Within r2SCAN, antifluorite dipotassium oxide is found to have a calculated electronic band gap of 2.25 eV.

Zn16Sn15TeO48 in #146 was studied in r2SCANh, where its calculated electronic band gap equals 1.67 eV.

Within DD-r2SCANH with spin-orbit coupling, ordered Hg0.75Cd0.25SnB2O6 in #148 is found to have a calculated electronic band gap of 5.05 eV.

Within HSE06, ZrTiSn2O6 in R3 is found to have a calculated electronic band gap of 2.79 eV.

Y2Te3 (yttrium sesquitelluride) in #12 was studied in HSE06, where its calculated electronic band gap equals 1.26 eV.

Within HSE06, Ag2SiO3 (silver metasilicate) in #19 is found to have a calculated electronic band gap of 2.03 eV.

MgB4 in Pnma was studied in HSE06, where its calculated electronic band gap equals 0.66 eV.

the lithium magnesium rhodium fluoride LiMg4RhF12 in #109 was studied in HSE06, where its calculated electronic band gap equals 4.44 eV.